| compound | space group | method | theoretical VBM–CBM gap [eV] |
|---|---|---|---|
| InMg2AgSe4 | Pmn21 | hybrid DFT (HSE06) | 2.24 |
| BeNa2B2O5 | C2/c | hybrid DFT (HSE06) | 6.95 |
| Sn8Al15CoO32 | P1 | hybrid DFT (HSE06) | 2.18 |
| CuTi3S | Cmcm | hybrid DFT (HSE06) | 0.00 |
| ZrAl35N36 | P3m1 | DFT (r2SCAN) | 0.60 |
| Zn16Si8O31Se | P1 | r2SCANh | 2.98 |
| Fe4V | Fmmm | DFT (r2SCAN) | 0.00 |
| BaLa2O4 | Fd-3m | r2SCAN+rVV10 | 3.87 |
| Bi8Ga15IrP8 | C2 | hybrid DFT (HSE06) | 0.00 |
| Co4YB | P6/mmm | DFT (r2SCAN) | 0.00 |
| Sr8Al11NbO24Se2 | P-4 | DFT (r2SCAN) | 1.35 |
| La2Sn2SiO9 | C2/m | an optimally tuned hybrid with spin-orbit coupling | 5.87 |